First-principles data

Compound	System	Theory	Remark	+2/+1 transition level above the VBM of bixbyite In$_2$O$_3$ [eV]
interstitial oxygen close to the interface of amorphous Al$_2$O$_3$ with the (001) face of In$_2$O$_3$ in the bixbyite structure	z = 0.4 Å into a-Al$_2$O$_3$ (z = 0 at interface 2), bonding neighbors: q = +2, 2 Al + 1 In, and q = -2, 4 Al	TASK	one site in one model; one charge is only metastable; the defect moves or rebonds away from this site; its depth differs with its charge; a lower state of another sort isn't counted; the same calculation in HSE06 missed its lab check	-0.72